Computed values

1. the reaction Sc(MeCp)* → Sc* + (MeCp)* on Sc/Si-terminated ScSi(010) (axes c < a < b): rev-vdW-DF2 (remark: this method puts whole depositions too far uphill) energy of reaction with all species adsorbed separately 0.67 eV
2. rutile SnO2 [P42/mnm], F on O's site next to Zn on Sn's site, charge 0, spin 1/2, about Cs symmetry, nucleus: F with 2 Sn at 2.11 to 2.12 Å, part of the defect, 3.33 Å from the atom with the most spin: HSE06 hybrid DFT (remark: in a test radical the isotropic part was over 25% off the all-electron value) principal fluorine-19 hyperfine coupling closest to zero 0.29 MHz, intermediate-magnitude principal value of the ¹⁹F hyperfine tensor -3.74 MHz, largest-magnitude ¹⁹F HFC tensor principal component -3.99 MHz, core-polarization contribution to the isotropic ¹⁹F hyperfine constant 0.43 MHz
3. wurtzite gallium nitride [P63mc, No. 186], complex formed by a P substitutional on N and a N vacancy, net spin 0 μB at charge +3 and 1 μB at charge +2: HSE06 hybrid DFT (remark: one charge is never the lowest (negative U); such values missed their lab check) 0 K emission peak width (FWHM) for capture of a CBM electron by the +3 charge state 0.39 eV
4. the gas-phase protolysis Pt(CH2CHCH2)2 + CH3CH2OH → Pt(CH2CHCH2)(CH3CH2O) + CH3CHCH2: transition-state theory with Eckart tunneling on r2SCAN-D4//ωB97X-D3(BJ) (remark: the same calculation in ωB97M-V missed its lab check on rates) log₁₀[k∞(100 °C)/(cm³ molec⁻¹ s⁻¹)] -20.1, log₁₀[k∞(200 °C)/(cm³ molec⁻¹ s⁻¹)] -19.0, log₁₀[k∞(300 °C)/(cm³ molec⁻¹ s⁻¹)] -18.3, log₁₀[k∞(400 °C)/(cm³ molec⁻¹ s⁻¹)] -17.7
5. the aqueous oxidation of the Si-Ge bond of SiH2(GeH3)-GeH3 (a cluster model of SiGe) by H2O2, 1 further explicit water, etchant at 1 mol/L, one-step oxidation: PBE0-D3(BJ)/SMD//B3LYP-D4 (remark: this method missed its lab check; ωB97M-V's barriers for Ge and SiGe are far above those from measured etch rates) ΔG‡(25 °C, largest rise from reactants or any earlier minimum) 142.2 kJ/mol, log10 of the Eyring rate constant per bond (s⁻¹) at 25 °C and 1 M etchant -12.1
6. reaction chd* → cyclo[CH2CHCHCHCHCH]* + H* on Ru(0001) precovered with 1.3 hfac per nm², 1.59 nm² cell, chd: 1,3-cyclohexadiene, hfac: hexafluoroacetylacetonate: r2SCAN+rVV10//rev-vdW-DF2 (remark: the same calculation in rev-vdW-DF2 missed its lab check on clean surfaces' barriers; any barrier to entering the layer is left out) apparent activation energy relative to the gas-phase reactant -3.06 eV
7. Al1 C1 Ti2 [P63/mmc, No. 194], He(i) migration: r2SCAN+rVV10 on rescaled r2SCAN geometries (remark: not checked against measurements) classical (001) in-plane migration barrier (no ZPE) 0.44 eV, migration energy Em within the (001) plane including r2SCAN ZPE 0.44 eV
8. carbon-doped polar orthorhombic HfO2 (space group Pca2_1), C on 1.56% of anion sites, compensating V_O on 1.56% of O sites, stress-free, Hf32CO62 cell, uniform polarization reversal with oxygen crossing the cation planes, through Pbcm: r2SCAN+rVV10 (remark: this method missed its lab check; real films switch at far lower fields) ideal coercive field from the steepest point of the switching energy profile, forward 18.8 MV/cm, intrinsic Ec from the steepest slope of the path (backward) 18.8 MV/cm
9. Ga on Hf's site near the interface of amorphous HfO2 on amorphous InGaZn4O7, 1.2 Å into the amorphous HfO2 from interface 2, at a site bonded to 6 O: HSE06 hybrid DFT (remark: one site in one model; this method missed its lab check) isotropic hyperfine coupling constant A_iso of the 17O nucleus with the most spin density, charge state 0 -51.4 MHz
10. α-cristobalite SiO2(101) with a single-silanol density of 4.9 nm⁻², band of the bend of OH bonded to Si (the higher in wavenumber of 2 such; one mode per cell) at the reacting site after the step O-Ru(C5H5)* + H2O + H2O → O-Ru(OH)* + CpH + H2O (earlier: RuCp2 binds at O-H and loses Cp as CpH), 1.6 nm² cell: GGA-PBEsol (remark: not checked against measurements; the product may have lower forms) infrared band strength per cell for out-of-plane polarisation 13 km/mol
11. m-ZrO2(-111) fluorinated to 18.0 F per nm², reaction Zr(C2H5)2* + F* + C2H6(g) → Zr(C2H5)3* + HF(g) at a top Zr atom (originally bonded to 6 F; already out on the surface, 6.4 Å from its lattice site), in a rebuilt form of the surface, 1.33 nm² cell: rev-vdW-DF2//r2SCAN+rVV10 (remark: not checked against measurements; the last uptake includes an O atom's return to its site; the surface has many rebuilt forms, and lower ones may exist; the surface is metastable, as it has a lower form) reaction energy ΔE for taking up the ligand 2.42 eV
12. aqueous-phase rupture of the Si–Ge linkage in SiH3-GeH3, a cluster mimicking SiGe, by HF2⁻ in the presence of NH4⁺, 3 further explicit waters, etchant at 1 mol/L, its parts already together, an alternative to the lowest path found, associative path: ωB97M-V/SMD//B3LYP-D4 (remark: this method missed its lab check; ωB97M-V's barriers for Ge and SiGe are far above those from measured etch rates) ΔG‡(25 °C, largest rise from reactants or any earlier minimum) 86.3 kJ/mol
13. amorphous ternary oxide containing indium and gallium in a mole ratio of 2 to 1, In atom (bonded to 6 O; 3.83 Å from the defect) at an O vacancy with one H 2.8 Å away (charge -1; as H on metal; the missing O was bonded to 2 In and 2 Ga; the metals nearest to the vacant site are In at 1.8 Å, Ga at 1.9 Å, In at 2.2 Å, Ga at 2.5 Å and Ga at 3.6 Å): HSE06 on r2SCAN geometries (remark: such values missed their lab check, which had only other elements; a learned potential made the glass; metals trap two of the electrons, and in HSE06 such forms are almost never as stable as charge +1; includes a lasting rearrangement of the glass) C_Q (e²qQ/h) of ¹¹⁵In -245 MHz
14. MgZnO2 [Pmc21], In on Zn's site, an ordered alloy: DD-RSH-CAM nearest-neighbour In–O distance, charge state +1 2.03 Å, In off-site displacement, q = +1 0.04 Å
15. zinc-blende InP [F-43m], Si on In's site next to a vacancy of In, charge -1, spin 1/2, about C1 symmetry, nucleus: In with 4 P at 2.54 to 2.61 Å, 2.55 Å from the atom with the most spin: DD-PBE0 on HSE06 geometries (remark: the isotropic part lacks core polarization) indium-115 isotropic HFC constant -94.5 MHz, anisotropic ¹¹⁵In hyperfine interaction constant b (A∥ = a + 2b) 3.18 MHz
16. gaseous Pt(CH3O)2F4: PW6B95-D3(BJ)//ωB97X-D3(BJ) (remark: the singlet is spin-contaminated, so the true gap may be twice this; strong spin-orbit coupling is left out) spin-state splitting (singlet minus triplet) 1.2 kJ/mol